When Sr2Pt7Al12 (No. 174) is calculated with r²SCAN, the calculated energy band gap is 0.00 eV.
When NaMnSi2O6 (C2/c) is calculated with HSE, the ΔHf is -2.54 eV/atom.
When ZrRhSb (No. 216) is calculated with a fit to the RPA's screening (on r2SCAN's bands), the inverse screening length μ is 1.39 Å⁻¹.
We ran r²SCAN on the (001) face of Ti3Ag2 (No. 139) and found that its work function φ is 3.62 eV.
When Pd2Zn (No. 62) is calculated with r²SCAN, the magnetization M is 0.00 Bohr magnetons per atom.
When CaSb2O4 (No. 12) is calculated with DD-r2SCANH with spin-orbit coupling, the calculated energy band gap is 4.46 eV.
We ran r²SCAN on the (311) face of MgCu4Sn-type GdMgNi4 and found that its surface energy γ is 1.75 J m⁻².
We ran r2SCAN+rVV10 on Ag3SnTe3 (No. 148) and found that its V/N is 26.9 A^3/atom.